Calculated properties

Compound, Space group, System, Theory, Remark, E_surf [J/m2]
CdHgSSe, "R3m, #160", "(112̄0) slab, 4.3 Å thick layer", PET-OMat-S (machine-learned potential), -, 0.2
ZrTi₄N₅, "Immm, #71", "(001) slab, 22.7 Å thick layer", revPBE, doubtful: it includes the strain energy of another functional's geometry, 2.4